According to hybrid DFT (HSE06), interstitial Cu (Cu_{i}) in a-Sc2O3 (remark: this method failed its lab check; a learned potential made the glass) has a standard deviation of the (+3/+2) charge transition level above the VBM across sites of 0.55 eV and a standard deviation of the (+3/+1) charge transition level above the VBM across sites of 0.27 eV.

At the hybrid DFT (HSE06) level, Ca substituting for Hf (Ca_{Hf}) in a-HfO2 (remark: this method failed its lab check; a learned potential made the glass) shows a standard deviation of the (0/-1) charge transition level above the VBM across sites of 0.36 eV, a standard deviation of the (-1/-2) charge transition level above the VBM across sites of 0.22 eV and a standard deviation of the (0/-2) charge transition level above the VBM across sites of 0.20 eV.

According to hybrid DFT (HSE06), interstitial Ag (Ag_{i}) in a-HfSiO4 (remark: this method failed its lab check; a learned potential made the glass; the carrier often lies away from the defect) has a standard deviation of the (+2/+1) charge transition level above the VBM across sites of 0.37 eV.

At the hybrid DFT (HSE06) level, Cr on Zr's site in amorphous ZrO2 (remark: this method failed its lab check; a learned potential made the glass; the carrier often lies away from the defect) shows a standard deviation of the (+2/0) charge transition level above the VBM across sites of 0.22 eV.

According to hybrid DFT (HSE06), Pd on Ti's site in amorphous TiO2 (remark: this method failed its lab check; a learned potential made the glass) has a standard deviation of the (-2/-4) charge transition level above the VBM across sites of 0.13 eV.

At the hybrid DFT (HSE06) level, Ni substituting for Si (Ni_{Si}) in a-SiN1.333 (remark: this method failed its lab check in oxides; a learned potential made the glass) shows a standard deviation of the (-1/-2) charge transition level above the VBM across sites of 0.25 eV and a standard deviation of the (-2/-3) charge transition level above the VBM across sites of 0.11 eV.

At the hybrid DFT (HSE06) level, H substituting for N (H_{N}) in a-Si4N2O5 (remark: this method failed its lab check in oxides; a learned potential made the glass; HSE06 spreads holes too much in silica) shows a standard deviation of the (+1/0) charge transition level above the VBM across sites of 1.04 eV and a standard deviation of the (+2/0) charge transition level above the VBM across sites of 0.71 eV.